Simulation summary

| Formula | Space group | Case | Functional | Averaged surface energy E_surf [J/m2] | Energy of occupied surface states above the valence band maximum [eV] | Mean tensile surface stress averaged over in-plane directions [N/m] |
|---|---|---|---|---|---|---|
| BaSr3Ti4O12 | P4/mmm | (101) surface, ending in O (out of TiO2) over Sr (out of SrO), O (out of TiO2), Sr (out of SrO), TiO2 and SrO and, on the other side, ending in O (out of SrO) over TiO (out of TiO2), O (out of SrO), TiO (out of TiO2) and BaO | DFT (r2SCAN) | 1.31 | 0.97 | 0.9 |